Computed values

Within MACE-MPA-0 (machine-learned potential), a neutral P-site vacancy (V_{P}) in Rb3LuP2O8 [P-3m1] (42-atom supercell, referenced to the pure elements) is found to have a defect formation energy of 11.51 eV.
A film with its surfaces parallel to the (10$\bar{1}$1) planes of Cr$_{2}$Pd$_{2}$C (roughly 7 angstroms thick, using the ordered phase's crystallographic axes) was studied in r2SCAN, where its calculated energy band gap equals 0.00 eV.
Within GAM, a Cd atom occupying a Ta lattice site in tetragonal ZnTa$_{2}$O$_{6}$ [P4$_{2}$/mnm] (sublattice concentration 1/8) is found to have a M$_{tot}$ per cell of 2.91 μB and a largest atomic spin magnetic moment of 0.335 μB.
A C atom occupying a Se lattice site (site 2 of 2) in 4Hb-TaSe$_{2}$ (sublattice concentration 1/24) was studied in MS-PBEl, where its N(E) within ~0.4 eV of E$_{F}$ equals 0.488 states/eV per atom.
Within r2SCAN+rVV10, Hf substituting for Nb in delta′-NbN [P63/mmc] (1 in 18) is found to have an energy of substitution of -1.00 eV.
A Nb atom occupying a Pd lattice site in 1T-PdTe$_{2}$ (sublattice concentration 1/9) was studied in HSE06, where its N(E) within ~0.4 eV of E$_{F}$ equals 0.385 states/eV per atom.
A Fe atom occupying an In lattice site in chalcopyrite AgInTe$_{2}$ (sublattice concentration 1/10) was studied in PBEsol, where its energy of substitution equals 1.56 eV.
Within PBEsol, a film with its surfaces parallel to the (100) planes of LaZnGa$_{3}$ (about 9 Å thick, with thallium in place of the outermost gallium) (remark: doubtful) is found to have a N(E) within ~0.2 eV of E$_{F}$ of 0.387 states/eV per atom.
A P atom occupying a Se lattice site (site 1 of 2) in tetragonal Y$_{4}$AsSe$_{3}$ [I4/mmm] (sublattice concentration 1/12) was studied in PET-OMat-S (machine-learned potential), where its energy of substitution equals -0.16 eV.
An Al atom occupying a Si lattice site (site 3 of 3) in tetragonal NbSi$_{7}$C$_{8}$ [P$\bar{4}$m2] (sublattice concentration 1/14) was studied in r2SCAN, where its N(E) within ~0.4 eV of E$_{F}$ equals 0.213 states/eV per atom.
A film with its surfaces parallel to the (110) planes of IrCoCuAl (about 8 Å thick, with nickel in place of the outermost aluminum) was studied in HSE06, where its net spin moment equals 0.75 Bohr magnetons per atom.
Within MACE-MPA-0+D3(BJ) (machine-learned potential), RbCdInIBr5 [P1] (remark: doubtful: the cell and its end members may not have kept one structure) is found to have an enthalpy of mixing ΔH$_{mix}$ from the P312 end members RbCdInBr$_{6}$ and RbCdInI$_{6}$ of -3.032 meV/atom.